Simulation summary

| crystal | symmetry | case | theory | remark | top zone-centre optical mode [1/cm] |
|---|---|---|---|---|---|
| orthorhombic PtCo2IrSi4 | Pmmm | - | PET-OMat-S (machine-learned potential) | without LO-TO splitting | 348 |
| orthorhombic Hg2CdSSe2 | Imm2 | - | MACE-MPA-0 (machine-learned potential) | without LO-TO splitting | 222 |
| cubic SnPt2Cr | Fm-3m | - | r2SCAN meta-GGA | not the ground state; without LO-TO splitting | 196 |
| monoclinic CCl3F3Si | C2/m | external pressure of 1.5 GPa | HSE06+D3 | without LO-TO splitting | 1228 |
| tetragonal PtCo3Fe3Mn | P4mm | - | PET-OMat-S (machine-learned potential) | not the ground state; without LO-TO splitting | 284 |
| tetragonal WTa2Ge2 | P4/mbm | - | GGA-PBEsol | without LO-TO splitting | 286 |
| Ti2CoN2 | I4/mmm | - | MACE-MPA-0 (machine-learned potential) | without LO-TO splitting | 505 |
| Zn8SeTe7 | Pmm2 | - | MACE-MPA-0 (machine-learned potential) | without LO-TO splitting | 193 |
| orthorhombic AlFeGe | Pnma | - | GGA-PBEsol | without LO-TO splitting | 422 |
| cubic uranium trisilicide | Pm-3m | under biaxial strain of +1.5% in the (001) plane | r2SCAN meta-GGA | without LO-TO splitting | 305 |
| tetragonal Hg4CoY5 | P4/mmm | - | PET-OMat-S (machine-learned potential) | without LO-TO splitting | 180 |
| rhombohedral Pb4Pd3 | R-3m | - | PET-MAD-S 1.6 (machine-learned potential) | without LO-TO splitting | 168 |
| trigonal Zn4CdMgSe6 | P3m1 | - | GGA-PBEsol | without LO-TO splitting | 319 |
| monoclinic TlTe2 | C2/m | - | PET-OMAD-S (machine-learned potential) | without LO-TO splitting | 154 |
| orthorhombic Cu2InRh | Pmm2 | - | GGA-PBEsol | without LO-TO splitting | 243 |
| rhombohedral Al3In2P5 | R3m | - | GGA-PBEsol | without LO-TO splitting | 450 |